Simulation summary

Task: estimate the r2SCAN result for Co2 Ni1(1 0 0) (I4/mmm) (4.9 Å film).
Answer: computed bandgap 0.00 eV

Q: What does HSE06 give for Cr3 Mo4(1 0 0) (I4/mmm) (7.5 Å film)?
A: The computed bandgap is 0.00 eV.

Q: What does HSE03 give for Al3 As2 In1 Sb2(11-20) (P3m1) (8.5 Å film)?
A: The computed bandgap is 1.57 eV.

Q: What does HISS give for a (1 1 0) slab of La2Ti2O7 (lanthanum dititanate) (C2/m) (5.8 Å film)?
A: The computed bandgap is 5.78 eV.
In the lab, bulk La2Ti2O7 (monoclinic perovskite, P21) shows a band gap of 3.8 eV.

Task: estimate the HSE06 result for Fe2 Si2 Tm1 (I4/mmm).
Answer: computed bandgap 0.00 eV

Q: What does MS-B86bl give for Al4 Mo2 Nb1 Ti3 (P1)?
A: The computed bandgap is 0.00 eV.

Task: estimate the HISS result for Ti3TaIn2 (P-3m1).
Answer: computed bandgap 0.00 eV

Task: estimate the HSE06 result for the (101) surface of Zr5Ru4Cu (P4/mmm) (12.6 Å film).
Answer: computed bandgap 0.00 eV

Task: estimate the HSE06 result for Mg4Cd6Se3STe6 (C2).
Answer: computed bandgap 2.00 eV

Q: What does HSE06 give for Cs4 O4 Ru1(1 0 0) (I4/m) (17.0 Å film) (remark: not the ground state)?
A: The computed bandgap is 1.43 eV.

Task: estimate the HSE06 result for B1 In1 Sb2(11-20) (P3m1) (8.1 Å film).
Answer: computed bandgap 0.65 eV

Q: What does HSE06 give for Ag2 Ge1 Si1 Sr1(1 0 0) (I4mm) (8.7 Å film)?
A: The computed bandgap is 0.00 eV.